formula, case, theory, remark, "In 3d chemical shift in binding energy, referenced to the average of all In sites in the defect-free film [eV]"
amorphous InGaZnO₄, "In atom (neighbours O at 2.10, 2.11, 2.12, 2.14, 2.15 and 2.51 Å; nearest metal Zn at 3.09 Å; 3.1 Å from the defect) at interstitial H (charge +1; as a hydroxyl; nearest metals In at 2.5 Å, In at 2.7 Å, Ga at 2.7 Å, Ga at 2.9 Å and In at 3.1 Å)", HSE06 ΔSCF on r²SCAN geometries, "not checked against measurements; a learned potential made the glass; without the cell's charged background, about 0.2 eV higher per unit of positive charge", 0.04
amorphous In-Zn oxide (In:Zn = 5:1), "In atom (neighbours O at 2.01, 2.14, 2.19 and 2.25 Å; H at 1.83 Å; nearest metal In at 3.22 Å; 1.83 Å from the defect) at an O vacancy holding one H (charge +1; as H on metal; the missing O was bonded to 3 In and 1 Zn; nearest metals In at 2.0 Å, Zn at 2.5 Å, In at 2.6 Å, In at 2.8 Å and In at 3.0 Å)", r²SCAN ΔSCF, "not checked against measurements; a learned potential made the glass; without the cell's charged background, about 0.2 eV higher per unit of positive charge", 0.43